Computed values

1. H/Si(001)-(2×1) (fully covered apart from the reacting sites), band of the antisymmetric deformation of SiH3 bonded to Ge (2 modes per cell) at the reacting site after the step SiH4(g) → SiH3* + H* (at the two atoms of one dimer (bare Ge and bare Ge)), lateral cell size 2.4 nm²: r²SCAN+rVV10 (remark: not checked against measurements; this method's intensities are noisy on Si and Ge, and weak ones by twofold or more; the product may have lower forms) per-cell infrared absorption intensity for light polarized normal to the surface 2.8 km/mol
2. deprotonation of [YCl(H2O)7]²⁺ in water to give [YCl(OH)(H2O)6]⁺ and H⁺: r²SCAN-D4/SMD//B3LYP-D4 with no outer waters and a literature proton hydration energy (remark: the same calculation in ωB97M-V/SMD missed its lab check; the method's mean absolute error on like measurements is 4.0 log units) pKa value at 25 °C 8.1
3. orthorhombic NiSi [Pnma], Co solute, chemical-potential range limited by precipitation of the pure elements or by vacancies forming spontaneously, without other compounds as competing phases: RPBE on r²SCAN geometries (remark: not checked against measurements) equilibrium activation energy for diffusion by the interstitial mechanism, relative to its most stable site (Ni-rich limit) 2.91 eV, equilibrium activation energy for diffusion by the interstitial mechanism, relative to its most stable site (Si-rich limit) 3.83 eV
4. NiSi2, A-type step on the (111) surface, CaF₂ structure, non-reconstructed, from vicinal (113) with monolayer steps separated by 5.5 Å terraces, complete Si–Ni–Si sandwich on top, step-edge termination with the third lowest PBEsol energy midway between the Si-rich and Ni-rich limits, fewest neighbors on Ni (4), 1 fewer Si per edge repeat than bulk and terraces account for: RPBE on rescaled PBEsol geometries (remark: the same calculation in r2SCAN+rVV10 missed its lab check) ledge energy per edge period with μ at the mean of its pure-element bounds 711 meV, step formation energy β per unit length (chemical potentials halfway between the elemental limits) 183.7 meV/Å, formation energy per step period at the chemical potential of elemental nickel 477 meV, formation energy per step period at the chemical potential of elemental silicon 946 meV
5. amorphous In-Ga-Zn oxide (In:Ga:Zn = 4:1:1), O atom (bonded to 2 In and 1 Ga; 3.63 Å from the defect) at an O vacancy holding two H (charge 0; as two H on metals; the missing O was bonded to 4 In; nearest metals In at 2.2 Å, In at 2.2 Å, In at 2.2 Å, In at 2.3 Å and In at 3.7 Å): r2SCAN (remark: not checked against measurements; a learned potential made the glass; includes a lasting rearrangement of the glass; with the core hole its sign may differ) initial-state O 1s core-level binding energy shift relative to the O average in the defect-free film -0.27 eV, defect-induced initial-state shift in the O 1s binding energy of the same atom -0.03 eV
6. two-atom system of uncharged Ca and Re in free space, lowest electronic state found, unrestricted calculation: scalar-relativistic Hartree-Fock (remark: unlike r2SCAN's) net number of unpaired electrons at 1.5 Å 3, net number of unpaired electrons at 1.6 Å 3, net number of unpaired electrons at 2.2 Å 5, net number of unpaired electrons at 2.4 Å 5
7. gas-phase reaction PdCp2 → PdCp + Cp: ωB97M(2)//PBE0-D3(BJ) (remark: not checked against measurements; a ground state's spin is unsure; a structure keeps a stray imaginary mode) bond dissociation enthalpy, ΔH_298 264.6 kJ mol⁻¹
8. gas-phase reaction AlCl2(dmp) → AlCl2 + dmp, dmp: 3-dimethylaminopropyl: a collision-limit estimate on PBE0-D3(BJ) (remark: not checked against measurements) log10(k∞,max/s⁻¹) at 200 °C -28.3, log10(k∞,max/s⁻¹) at 300 °C -19.7, log10(k∞,max/s⁻¹) at 400 °C -13.7
9. hexagonal MoP [P-6m2], suspended 0.92 nm diameter [10-10]-oriented nanowire, 26 atoms/cell, cell formula Mo13P13: PBEsol + non-self-consistent spin-orbit coupling on rescaled r²SCAN geometries (remark: functionals differ widely on its moments) DOS at EF 0.672 states/(eV atom)
10. N_O in an amorphous-SiO2 stack between Mo(110) electrodes carrying 1.8×10¹⁴ additional O per cm², N = 8.9×10¹³ cm⁻², a-SiO2 site coordinated to 2 Si, 4.7 Å from the electrode's outermost plane at interface 1: r2SCAN (remark: one site in one model; includes a wider rearrangement of the stack; not checked against measurements) E^f at EF of the metal electrode, vs. N2 and O2 molecules 4.00 eV
11. pristine (100) surface of TiN, reaction MoCl5 → MoCl4* + Cl* at a full inhibitor layer of trimethoxy(phenyl)silane (bound by SiPh(OMe)3 → SiC8H11O2* + CH3O*; 1.1 per nm²), lateral cell area: 1.78 nm²: r²SCAN+rVV10 (remark: its electronic state is in doubt) dTS(Mo–Cl), reacting atoms 3.68 Å, dTS(Mo–Ti), reacting atoms 2.84 Å, dTS(Cl–Ti), reacting atoms 3.20 Å
12. low quartz (SiO2), Ge at the Si position next to N at the O position (GeSi–NO), charge 0, spin 1/2, about C1 symmetry, nucleus: Si with 3 O at 1.60 to 1.61 Å and 1 N at 1.71 Å, 1.71 Å from the atom with the most spin: PBEsol on HSE06 geometries (remark: the isotropic part lacks core polarization) A_iso(²⁹Si) 34.7 MHz, axial component b of the ²⁹Si hyperfine tensor (A∥ = a + 2b) 0.80 MHz
13. yttrium replacing zirconium paired with a vacancy of oxygen at the 180-degree domain wall on (100) in polar orthorhombic (Pca21) ZrO2, defect complex of charge +1 at (0, 0, 0) and (0.25, -0.25, 0.25) in the paraelectric parent cell, 3-coordinated O site, one per 51 Å² of wall, tetragonal pattern unreversed, polar layers unshifted, oxygen staying within its cation tetrahedron as the wall advances: PBEsol on r²SCAN+rVV10 geometries (remark: not checked against measurements; depends on the cell's width) domain-wall propagation barrier in the absence of the defect, at equal wall area 0.198 eV
14. single N atom on freestanding 1L h-BN with one V_B defect: r²SCAN+rVV10 (remark: only between two bound sites, not for getting free; leaving the opening costs more; changing places with one of the sheet's atoms may be far easier) zero-point correction to the barrier to pass through the sheet from where it lands -0.01 eV
15. aqueous conversion of [Bi(C4H4O6)(H2O)5]⁺ (distorted pentagonal bipyramidal, singlet, ligand bound by 1 alcohol O and 1 carboxyl O, protonated at alcohol O and carboxyl O) to [Bi(C4H4O6)(H2O)2]⁺ (square pyramidal, singlet, ligand bound by 1 alcohol O, 1 alcohol OH and 1 carboxyl O, protonated at carboxyl O and coordinated alcohol O), balanced by liquid water; ligand, in any protonation state: L-tartrate: ωB97M-V/SMD//B3LYP-D4 with no outer waters (remark: not checked against measurements) ΔG°(25 °C) 5.2 kJ mol⁻¹
16. the aqueous conversion of [WO2(C2H3O2)(OH)3]²⁻ (distorted octahedral, singlet, ligand bound by 1 carboxyl O) to [WO3(C2H3O2)(OH)]²⁻ (trigonal bipyramidal, singlet, ligand bound by 1 carboxyl O), balanced by liquid water; ligand, in any protonation state: acetate: ωB97M-V/SMD//B3LYP-D4 with no outer waters (remark: not checked against measurements) ΔG°(25 °C) -16.4 kJ mol⁻¹